La2Cs2SeSTe2 (space group Pm) by r2SCAN+D4 → energy of mixing from LaCsSeTe and LaCsSTe in the R3m structure 1.477 meV/atom